| Compound | Case | Functional | Remark | Result |
|---|---|---|---|---|
| the reaction Al(CH3)3* → Al(CH3)2* + CH3* on Rh(211) precovered with 5.6 Cl per nm² | 1.07 nm² cell | RPBE//rev-vdW-DF2 | the saddle has no imaginary mode on a rigid slab; the layer rearranges into a higher form than its reference, and a lower one may exist | TS energy vs. gas-phase reactant 0.40 eV |
| reaction Ru(chd)(CO)3* → Ru(chd)(CO)2* + CO* on Ru(10-15) precovered with 1.2 chd per nm² | 1.69 nm² cell, chd: 1,3-cyclohexadiene | RPBE//rev-vdW-DF2 | - | TS energy vs. gas-phase reactant -0.51 eV; TS energy shift, covered minus clean surface, gas-referenced 0.79 eV |